{"formula": "magnesium tin oxide Mg5Sn2O7", "sg": "C2/m", "xc": "HSE03", "calculated smallest direct gap [eV]": 1.823}
{"formula": "lead tin selenide Pb4SnSe5", "sg": "I4/mmm", "case": "under biaxial strain of -0.8% in the (001) plane", "xc": "LDA", "volume [Å³/atom]": 27.4}
{"formula": "bismuth sulfide Bi2S3", "case": "isolated sheet", "xc": "GGA-PBE", "remark": "without LO-TO splitting", "highest zone-center phonon [cm-1]": 256}
{"formula": "ordered AlAs0.75P0.25", "sg": "P-43m", "xc": "GGA-PBE", "calculated smallest direct gap [eV]": 1.384}
{"formula": "intermetallic Ti2TaCu6Pt3", "sg": "Pmm2", "xc": "EAM (force field)", "remark": "doubtful: it relaxed to a cell whose proportions differ from the given one's by over 8%", "lowest optical phonon at the zone centre (negative if imaginary) [cm⁻¹]": 61.99}
{"formula": "ReO3-type WO3", "case": "-0.5% axial strain in the [110] direction", "xc": "PET-OMAD-S (machine-learned potential)", "energy relative to the unstrained cell [meV/atom]": 0.242, "uniaxial stress, positive in tension [GPa]": -1.112}
{"formula": "indium tungsten oxide InWO3", "sg": "Pm-3m", "case": "R3c starting geometry", "xc": "GGA-PBEsol", "energy relative to the Pm-3m structure [meV/atom]": -1.16}
{"formula": "Sn4SeS3", "sg": "Pm-3m", "xc": "PET-MAD-S 1.6 (machine-learned potential)", "volume [Å³/atom]": 25.4}